First-principles data

Q: What does harmonic transition-state theory on optB88-vdW//rev-vdW-DF2 give for the surface reaction Al(C2H5)3F* + TiF3* → Al(C2H5)2F* + Ti(C2H5)F3* on the Al-terminated γ-TiAl(110) surface (remark: the same calculation in rev-vdW-DF2 missed its lab check on barriers)?
A: The log₁₀(k_−1/s⁻¹), reverse step, per site with θ = 1 for each reacting adsorbate, T = 300 °C is 1.5.

Task: estimate the harmonic transition-state theory on RPBE//rev-vdW-DF2 result for the reaction Co(PF2)* → Co* + PF2* on Al/Co-terminated CoAl(110) (remark: may include the slab's own magnetism; the program warned about an electronic state).
Answer: log₁₀(k_−1/s⁻¹), reverse step, per site with θ = 1 for each reacting adsorbate, T = 300 °C 6.7

Q: What does harmonic transition-state theory on rev-vdW-DF2 give for the reaction Ru(C2H5)Cp(CO)2* → Ru(cyclo[CCHCHCHCH])(C2H5)(CO)2* + H* on Ru(0001) (remark: this method missed its lab check on barriers; a ligand is bound by another atom than usual)?
A: The log₁₀(k_−1/s⁻¹), reverse step, per site with θ = 1 for each reacting adsorbate, T = 300 °C is -3.2.

Task: estimate the harmonic transition-state theory on optB88-vdW//rev-vdW-DF2 result for the reaction Ta((CH3)3CN)(N(CH3)2)2(NH2)* + H* → Ta((CH3)3CN)(N(CH3)2)(NH2)* + HN(CH3)2* on N-terminated ε-TaN(10-11) (remark: the same calculation in rev-vdW-DF2 missed its lab check on barriers).
Answer: log₁₀(k_−1/s⁻¹), reverse step, per site with θ = 1 for each reacting adsorbate, T = 300 °C -4.9